Ag<sub>3</sub>CuAl<sub>2</sub> in Pm | mBEEF | D(E) averaged from about 0.2 eV below to about 0.2 eV above E<sub>F</sub>: 0.238 states/eV per atom
CaRhP in P6<sub>3</sub>/mmc, using the CaAuP cell parameters | mTASK | D(E) averaged from about 0.2 eV below to about 0.2 eV above E<sub>F</sub>: 0.729 states/eV per atom | spin polarization near the Fermi level: 0.84 % | largest single-site spin moment (m<sub>max</sub>): 0.038 Bohr magnetons